Simulation summary

Task: estimate the r2SCAN meta-GGA result for the Ag_Zn–V_O pair in zincite (ZnO) (q = -1).
Answer: mean Bader charge per atom for 3 Zn atoms lying 2.1 Å from the defect center 1.01 e, mean Bader charge per atom for 3 O atoms lying 2.8 Å from the defect center -1.25 e, Bader charge on a single Zn atom at 3.1 Å from the defect centre 1.26 e, Bader charge on a single O atom at 3.1 Å from the defect centre -1.27 e, mean Bader charge per atom for 3 O atoms lying 3.3 Å from the defect center -1.27 e and Bader charge on a single Zn atom at 3.5 Å from the defect centre 1.27 e

Task: estimate the r2SCAN meta-GGA result for the Si_Ga–V_Zn pair in InGaZnO₄ (indium gallium zinc oxide) (No. 10) (row-ordered Ga/Zn, charge state -1).
Answer: Bader charge on a single Zn atom at 4.3 Å from the defect centre 1.34 e